First-principles data

Formula & Space group & Case & Method & Remark & Result \\
\hline
K1 Nb1 S2 & P6_3/mmc & holes in the valence band & r2SCAN + spin-orbit coupling & The undoped crystal's own electrons and holes change the coefficient by 10 μV/K or more up to 10¹⁸ per cm³ at 900 K, and the second set's often at heavier doping and lower temperature too. Those values hang on the gap, and on giving electrons and holes the same relaxation time. r2SCAN usually makes a gap too narrow. HSE06 gives these bands a gap of 1.29 eV & Seebeck coefficient at 600 K (doping 1e+21 per cm³) 79 μV/K \\
Fe1 Nb2 Ta1 & I4/mmm & - & r2SCAN + spin-orbit coupling & - & orbital moments (spins along c, Ta) -0.008 μB; orbital moments (spins along a, Ta) -0.012 μB \\
Na3Ce3SnS8 & R-3m & 119Sn Mössbauer spectrum & r2SCAN+rVV10 & - & quadrupole splitting (Sn) 0.09 mm/s; field gradient Vzz (Sn) -1.10 ×10²¹ V/m²; field gradient's asymmetry (Sn) 0.00 \\
Ag1 Cd1 Cu1 Se4 Sn1 & I-4 & Sb_Sn & HSE06 & - & transition level above valence band (+1/0) 0.50 eV; transition level below conduction band (+1/0) 0.11 eV \\